[optB88-vdW//rev-vdW-DF2] decomposition of adsorbed COOH to adsorbed CO and adsorbed OH on the Mo(321) surface (remark: not checked against measurements): reaction energy with each species adsorbed separately = -1.66 eV
[r²SCAN+rVV10//rev-vdW-DF2] cyclo[CCCH2CH2CHCHCHCH2]_ad + O_ad → cyclo[CCCH2CH2CCHCHCH2]_ad + OH_ad on the (211) surface of Rh (remark: not checked against measurements; the slab's lower magnetic state isn't used): reaction energy with each species adsorbed separately = 0.12 eV
[ωB97M-V//r²SCAN+rVV10] a-HfO2 with a surface OH coverage of 6.7 per nm², reaction [C6H5N]H* + Hf(NMe2)4 → [C6H5N]Hf(NMe2)3* + HNMe2 (Hf(NMe2)4 = tetrakis(dimethylamido)hafnium) at a full inhibitor layer of aniline (bound by aniline + OH* → C6H6N* + H2O; 4.2 per nm²), 1.19 nm² cell (remark: not checked against measurements; one patch of a glass that a learned potential made): reaction energy to the fully separated products, referenced to the separated reactants = 0.80 eV
[r²SCAN+rVV10//rev-vdW-DF2] reaction Ir(acac)* → Ir* + acac* on Al/Ir-terminated IrAl(110), acac: acetylacetonate (remark: this method puts whole depositions too far uphill): reaction energy with each species adsorbed separately = 0.25 eV
[rev-vdW-DF2] elementary step IrH(CO)3* + * → Ir(CO)3* + H* on Ir(111) (remark: this method puts whole depositions too far uphill): reaction energy with each species adsorbed separately = -0.15 eV
[r²SCAN+rVV10//rev-vdW-DF2] the reaction N2H4* → NH2NH* + H* on Ru(0001) precovered with 9.8 NH per nm², 1.02 nm² cell (remark: not checked against measurements; the layer rearranges into a higher form than its reference, and a lower one may exist): reaction energy with each species adsorbed separately = 0.36 eV
[rev-vdW-DF2//r²SCAN+rVV10] H-covered 4H-SiC(11-20), reaction H* + H* → H2(g) (recombinative desorption) at two bonded surface atoms (Si-H and C-H), 1.07 nm² cell (remark: not checked against measurements): overall reaction energy, products separated = 2.86 eV, reaction energy to the adsorbed products, before desorption = 2.78 eV, energy cost of desorbing the gaseous product from the surface = 0.08 eV
[RPBE//rev-vdW-DF2] reaction TiCpCl* → Ti(Cp)* + Cl* on Al-terminated γ-TiAl(110) (remark: this method puts whole depositions too far uphill; may include the slab's own magnetism): reaction energy with each species adsorbed separately = 0.11 eV
[r²SCAN+rVV10] hydrogenated amorphous silicon carbon nitride (SiCN:H) with 39 at.% H (model composition Si36N22C28H54), reaction Si-H + HCl → Si-Cl + H2 of one molecule with one Si-H bond, at one 1.49 Å bond picked for a low transition state, with the attacked Si bonded to 1 H, 1 N and 2 C, and the leaving H to 1 Si (remark: this method missed its lab check on reaction energies; the glass is a bond-switching model): reaction energy ΔE (from the isolated molecule and bare glass, byproduct released as gas, negative if favorable) = -1.16 eV
[RPBE//rev-vdW-DF2] reaction Ti(N(CH3)2)2(Cp)* → Ti(N(CH3)2)2* + (Cp)* on Si-terminated TiSi(210) (axes b < c < a) (remark: this method puts whole depositions too far uphill): reaction energy with each species adsorbed separately = 0.03 eV
[ωB97M-V//r²SCAN+rVV10] a-SiO2 with a surface OH coverage of 4.1 per nm², reaction [C2H3O2]* + Zr(NMe2)4 → NMe2* + [C2H3O2]Zr(NMe2)3 (Zr(NMe2)4 = tetrakis(dimethylamido)zirconium) at a full inhibitor layer of acetic acid (bound by AcOH + OH* → C2H3O2* + H2O; 3.4 per nm²), less one molecule per cell,, 1.45 nm² cell (remark: not checked against measurements; one patch of a glass that a learned potential made; the slab has a lower form): energy of the adsorbed products relative to the separated reactants = -1.27 eV, reaction energy to the fully separated products, referenced to the separated reactants = -0.74 eV
[r²SCAN+rVV10] beta-Si3N4 (0001) surface bearing 6.0 NH2 and 6.0 NH per nm², etch step (*N)2(*NH)Si(NH2) + HI(g) → (*N)2(*NH)SiI + NH3(g) (HI replacing NH2), 1.50 nm² cell (remark: not checked against measurements): energy of the separated products relative to the separated reactants = -0.32 eV, reaction energy before product desorption, relative to the separated reactants = -0.61 eV, desorption energy of the gaseous reaction product = 0.29 eV
[r²SCAN+rVV10//rev-vdW-DF2] SiFI* → SiI* + F* step on the Ni-terminated δ-Ni2Si(100) slab (axes b < a < c) (remark: not checked against measurements; an adsorbate has partly split; a bond is so stretched that an adsorbate may be little more than its pieces): reaction energy with each species adsorbed separately = 0.87 eV
[r²SCAN+rVV10] pristine C54-TiSi2(001), reaction [C4H9S]* + MoO2Cl2 → Cl* + [C4H9S]MoO2Cl at a full inhibitor layer of butanethiol (bound by BuSH → C4H9S* + H*; 5.1 per nm²), 1.57 nm² cell (remark: not checked against measurements; the slab has a lower form): reaction energy to the fully separated products, referenced to the separated reactants = 0.35 eV
[rev-vdW-DF2 on r²SCAN+rVV10 geometries] hydrogenated amorphous silicon nitride (SiN:H) with 20% H (modelled as Si44N62H26), reaction Si-N + H2 → Si-H + H-N of one molecule with one Si-N bond, at one 1.75 Å bond picked for a low transition state, with the attacked Si bonded to 4 N, and the leaving N to 3 Si at angles of 116° and 133° to the bond (remark: the same calculation in r2SCAN+rVV10 missed its lab check on reaction energies; the glass is a bond-switching model; the attacked bond doesn't fully break): energy of reaction from the separated gas molecule and glass, negative when energetically favored = -0.21 eV
[r²SCAN+rVV10] CuCl(110), ligand transfer Cl* + Hacac → acac* + HCl, which hands acac to a top Cu atom (originally bonded to 3 Cl), 1.60 nm² cell (remark: not checked against measurements; the product has a lower form; the whole slab distorted, so it may not be the real surface): energy of the separated products relative to the separated reactants = 1.06 eV, desorption energy of the gaseous reaction product = 0.46 eV